crystal	symmetry	method	formation energy from the elements [eV atom⁻¹]
monoclinic Mn2 Te6 Tl3 Zr1	C2/m, no. 12	r²SCAN+rVV10	-0.58